{"formula": "hcp Tl(0001) deposited on hexagonal Si3N4(10-10), fit 2", "xc": "r2SCAN+rVV10 with HSE06 band edges", "remark": "this method failed a lab check: a barrier's change between two metals on one substrate", "electron barrier [eV]": 4.11, "hole barrier [eV]": 1.68}
{"formula": "η′-Cu6Sn5(110) deposited on cubic CaS(100)", "xc": "r2SCAN+rVV10 with HSE06 band edges", "remark": "this method failed a lab check: a barrier's change between two metals on one substrate", "electron barrier [eV]": 1.26, "hole barrier [eV]": 2.14}
{"formula": "pyrite-type PdSb2(100) deposited on rhombohedral AgInO2(01-12)", "xc": "r2SCAN+rVV10 with HSE06 band edges", "remark": "this method failed a lab check: a barrier's change between two metals on one substrate", "electron barrier [eV]": 0.120, "hole barrier [eV]": 1.50}
{"formula": "cubic YP(100) deposited on perovskite SrBiO3(010)", "xc": "r2SCAN+rVV10 with HSE06 band edges", "remark": "this method failed a lab check: a barrier's change between two metals on one substrate", "electron barrier [eV]": -0.149, "hole barrier [eV]": 1.24}
{"formula": "413 MAX phase AlTi4N3(0001) deposited on rhombohedral NdAlO3(10-11)", "xc": "r2SCAN+rVV10 with HSE06 band edges", "remark": "this method failed a lab check: a barrier's change between two metals on one substrate; 4f levels left out", "electron barrier [eV]": 1.66, "hole barrier [eV]": 4.01}
{"formula": "Cmcm NbB(010) on C2/c BiVO4(010)", "xc": "r2SCAN+rVV10 with HSE06 band edges", "remark": "this method failed a lab check: a barrier's change between two metals on one substrate", "electron barrier [eV]": 0.282, "hole barrier [eV]": 2.86}
{"formula": "monoclinic MoO2(10-1) deposited on rhombohedral KErS2(10-14)", "xc": "r2SCAN+rVV10 with HSE06 band edges", "remark": "this method failed a lab check: a barrier's change between two metals on one substrate; 4f levels left out", "electron barrier [eV]": 2.23, "hole barrier [eV]": 0.969}
{"formula": "P6222 TaGe2(0001) on P63mc KSnAs(10-10)", "xc": "r2SCAN+rVV10 with HSE06 band edges", "remark": "this method failed a lab check: a barrier's change between two metals on one substrate", "electron barrier [eV]": 0.754, "hole barrier [eV]": 0.107}
{"formula": "hexagonal La(0001) deposited on cubic ZnAl2O4(111)", "xc": "r2SCAN+rVV10 with HSE06 band edges", "remark": "this method failed a lab check: a barrier's change between two metals on one substrate", "electron barrier [eV]": 1.81, "hole barrier [eV]": 4.23}
{"formula": "CoSi2 contact to InGaAs2(001)", "xc": "r2SCAN with HSE06 band edges", "remark": "this method failed a lab check: a barrier's change between two contacts on one III–V crystal; this method failed a lab check: a barrier's change between two nitrides or other such compounds on Si or Ge", "electron barrier [eV]": 0.0399, "hole barrier [eV]": 0.479}
{"formula": "CrB-type TaB(010) deposited on β-Ag2MoO4(110)", "xc": "r2SCAN+rVV10 with HSE06 band edges", "remark": "this method failed a lab check: a barrier's change between two metals on one substrate", "electron barrier [eV]": 1.32, "hole barrier [eV]": 2.17}
{"formula": "Ta on AlGaSb2(110)", "xc": "r2SCAN with HSE06 band edges", "remark": "this method failed a lab check: a barrier's change between two contacts on one III–V crystal; this method failed a lab check: a barrier's change between two nitrides or other such compounds on Si or Ge", "electron barrier [eV]": 0.332, "hole barrier [eV]": 0.516}
{"formula": "hexagonal VB2(10-11) deposited on hexagonal WS2(0001)", "xc": "r2SCAN+rVV10 with HSE06 band edges", "remark": "this method failed a lab check: a barrier's change between two metals on one substrate", "electron barrier [eV]": 0.461, "hole barrier [eV]": 1.04}
{"formula": "β-Mo2N(101) deposited on cubic BP(110)", "xc": "r2SCAN+rVV10 with HSE06 band edges", "remark": "this method failed a lab check: a barrier's change between two metals on one substrate", "electron barrier [eV]": 1.05, "hole barrier [eV]": 0.904}
{"formula": "bcc Nb(110) deposited on rhombohedral B6As(01-12)", "xc": "r2SCAN+rVV10 with HSE06 band edges", "remark": "this method failed a lab check: a barrier's change between two metals on one substrate", "electron barrier [eV]": 1.18, "hole barrier [eV]": 2.21}
{"formula": "monoclinic Ta2Se3(10-1) deposited on orthorhombic BaPbO3(121)", "xc": "r2SCAN+rVV10 with HSE06 band edges", "remark": "this method failed a lab check: a barrier's change between two metals on one substrate", "electron barrier [eV]": -1.12, "hole barrier [eV]": 1.63}
{"formula": "trigonal Ta2C(0001) deposited on fergusonite GdNbO4(010)", "xc": "r2SCAN+rVV10 with HSE06 band edges", "remark": "this method failed a lab check: a barrier's change between two metals on one substrate; 4f levels left out", "electron barrier [eV]": 0.956, "hole barrier [eV]": 4.23}
{"formula": "Fm-3m Au(111) on Pnma SrZnO2(001)", "xc": "r2SCAN+rVV10 with HSE06 band edges", "remark": "this method failed a lab check: a barrier's change between two metals on one substrate", "electron barrier [eV]": 1.52, "hole barrier [eV]": 2.34}
{"formula": "fcc Cu(110) deposited on cubic FeSi(110)", "xc": "r2SCAN+rVV10 with HSE06 band edges", "remark": "this method failed a lab check: a barrier's change between two metals on one substrate", "electron barrier [eV]": 0.795, "hole barrier [eV]": 0.660}
{"formula": "hexagonal Ru(0001) deposited on rhombohedral Sr2NI(0001)", "xc": "r2SCAN+rVV10 with HSE06 band edges", "remark": "this method failed a lab check: a barrier's change between two metals on one substrate", "electron barrier [eV]": 0.785, "hole barrier [eV]": 2.01}
{"formula": "delafossite PtCoO2(0001) deposited on cubic ZnGa2O4(111), fit 3", "xc": "r2SCAN+rVV10 with HSE06 band edges", "remark": "this method failed a lab check: a barrier's change between two metals on one substrate", "electron barrier [eV]": 0.186, "hole barrier [eV]": 4.23}
{"formula": "cubic NiAl(110) deposited on tetragonal BaMoO4(001)", "xc": "r2SCAN+rVV10 with HSE06 band edges", "remark": "this method failed a lab check: a barrier's change between two metals on one substrate", "electron barrier [eV]": 0.898, "hole barrier [eV]": 4.63}
{"formula": "Im-3m Cr(100) on P21/c Ag2SiS3(001)", "xc": "r2SCAN+rVV10 with HSE06 band edges", "remark": "this method failed a lab check: a barrier's change between two metals on one substrate", "electron barrier [eV]": 1.27, "hole barrier [eV]": 1.23}
{"formula": "cubic TaC(100) deposited on cubic Ca3BiN(100)", "xc": "r2SCAN+rVV10 with HSE06 band edges", "remark": "this method failed a lab check: a barrier's change between two metals on one substrate", "electron barrier [eV]": 0.629}